{"formula": "O vacancy with 2 added F atoms near the amorphous HfO2/amorphous SiO2 interface", "case": "distance from interface 1 into the amorphous HfO2: 2.7 Å", "xc": "HISS", "remark": "one site in one model; includes a wider rearrangement of the stack; involves a charge at which the stack's own anions bond to each other; the same calculation in HSE06 missed its lab check", "transition level above valence band of amorphous HfO2 (+2/0) [eV]": 1.60}